Calculated properties

transition-state theory on optB88-vdW//r2SCAN+rVV10 run on clean TiN(100), diethylzinc adsorbed on a full inhibitor layer of aniline (bound by aniline → C6H6N* + ½ H2; 4.5 per nm²), 1.78 nm² supercell, gas pressure 10 Pa (remark: not checked against measurements; with estimated vibrations) finished: log10 θ_mol,eq (fractional, non-reactive) at 250 °C = -8.3
transition-state theory on r2SCAN+rVV10 run on β-Si3N4(0001) with 6.0 OH and 6.0 NH per nm², carrying the product of O-H* + Mo(C6H6)2 → O-Mo(C6H6)(C6H6·H)*, H2 adsorbed, 1.50 nm² supercell, gas pressure 10 Pa (remark: not checked against measurements; the slab has a lower form) finished: log10 θ_mol,eq (fractional, non-reactive) at 250 °C = -7.7
transition-state theory on rev-vdW-DF2//r2SCAN+rVV10 run on pristine W(110), tetrakis(dimethylamido)hafnium adsorbed on a full inhibitor layer of dichlorodimethylsilane (bound by SiMe2Cl2 → SiC2H6* + 2 Cl*; 2.0 per nm²), less one molecule per cell,, 1.48 nm² supercell, gas pressure 10 Pa (remark: not checked against measurements; with estimated vibrations) finished: log10 θ_mol,eq (fractional, non-reactive) at 250 °C = -7.8
transition-state theory on rev-vdW-DF2//r2SCAN+rVV10 run on pristine Cu(111), (benzene)(1,3-cyclohexadiene)ruthenium adsorbed on a full inhibitor layer of aniline (bound by aniline → C6H6N* + ½ H2; 5.4 per nm²), 1.48 nm² supercell, gas pressure 10 Pa (remark: not checked against measurements; with estimated vibrations) finished: log10 θ_mol,eq (fractional, non-reactive) at 250 °C = -10.8
transition-state theory on r2SCAN+rVV10 run on Mo(110), with half a layer of O in threefold hollows (2×1), tetrakis(dimethylamido)hafnium adsorbed on a full inhibitor layer of (dimethylamino)trimethylsilane (bound by SiMe3(NMe2) → SiC3H9* + C2H6N*; 1.1 per nm²), 1.82 nm² cell, gas at 10 Pa (remark: not checked against measurements; it binds more strongly between the inhibitors; rates may be too high at low temperature; with estimated vibrations) finished: log10 θ_mol,eq (fractional, non-reactive) at 250 °C = -7.8
transition-state theory on r2SCAN+rVV10 run on pristine Co(0001), HfCl4 adsorbed on a full inhibitor layer of butylphosphonic acid (bound by BuPO3H2 → PC4H10O3* + ½ H2; 5.4 per nm²), 1.47 nm² supercell, gas pressure 10 Pa (remark: not checked against measurements; with estimated vibrations) finished: log10 θ_mol,eq (fractional, non-reactive) at 250 °C = -10.1
transition-state theory on ωB97M-V//r2SCAN+rVV10 run on amorphous HfO2 with 6.7 OH per nm², HfCl4 adsorbed on a full inhibitor layer of phenylphosphonic acid (bound by PhPO3H2 + OH* → PC6H5O3* + H* + H2O; 3.3 per nm²), less one molecule per cell,, 1.19 nm² cell, gas at 10 Pa (remark: not checked against measurements; one patch of a glass that a learned potential made; with estimated vibrations) finished: log10 θ_mol,eq (fractional, non-reactive) at 250 °C = 0.0
transition-state theory on ωB97M-V//r2SCAN+rVV10 run on methylated amorphous SiO2 as a model for SiOCH, with 2.8 Si–CH3 nm⁻² and 1.4 OH nm⁻², Co(CO)3(NO) adsorbed on a full inhibitor layer of (dimethylamino)trimethylsilane (bound by SiMe3(NMe2) + H* → SiC3H9* + C2H7N; 0.7 per nm²), 1.45 nm² supercell, gas pressure 10 Pa (remark: not checked against measurements; its electronic state is in doubt; one patch of a glass that a learned potential made; the slab may have a lower form; with estimated vibrations) finished: log10 θ_mol,eq (fractional, non-reactive) at 250 °C = -8.0
transition-state theory on HSE06-D3(BJ)//r2SCAN+rVV10 run on bare a-Al2O3, (1-ethyl-1,4-cyclohexadiene)(ethylbenzene)ruthenium adsorbed, 1.11 nm² supercell, gas pressure 10 Pa (remark: not checked against measurements; crowded by its periodic images; includes a rearrangement of the surface; one patch of a glass that a learned potential made) finished: log10 θ_mol,eq (fractional, non-reactive) at 250 °C = 0.0
transition-state theory on optB88-vdW//r2SCAN+rVV10 run on pristine Ru(0001), HfCl4 adsorbed on a full inhibitor layer of 1-octanethiol (bound by OctSH → C8H17S* + ½ H2; 5.7 per nm²), 1.57 nm² supercell, gas pressure 10 Pa (remark: not checked against measurements; with estimated vibrations) finished: log10 θ_mol,eq (fractional, non-reactive) at 250 °C = -9.5
transition-state theory on rev-vdW-DF2//r2SCAN+rVV10 run on amorphous WO3 with an OH density of 4.1 nm⁻², as a model of native W oxide, (2,4-dimethylpentadienyl)(ethylcyclopentadienyl)ruthenium adsorbed, 1.46 nm² supercell, gas pressure 10 Pa (remark: not checked against measurements; one patch of a glass that a learned potential made) finished: log10 θ_mol,eq (fractional, non-reactive) at 250 °C = -6.7
transition-state theory on rev-vdW-DF2//r2SCAN+rVV10 run on AlN(0001) terminated by 75% Al-NH2 and 25% Al-NH3, following the surface step N-H(s) + MoO2Br2 → N-MoO2Br(s) + HBr, H2 adsorbed, 1.00 nm² supercell, gas pressure 10 Pa (remark: not checked against measurements; the polar slab has an unscreened field; the precursor's own reaction is doubtful) finished: log10 θ_mol,eq (fractional, non-reactive) at 250 °C = -7.5
transition-state theory on HSE06-D3(BJ)//r2SCAN+rVV10 run on Si0.5Ge0.5(100) terminated with OH on the Si atom and H on the Ge atom of every dimer, on alternate sides of the row, bis(ethylcyclopentadienyl)ruthenium adsorbed, 1.22 nm² supercell, gas pressure 10 Pa (remark: not checked against measurements; one random arrangement of the alloy) finished: log10 θ_mol,eq (fractional, non-reactive) at 250 °C = -4.1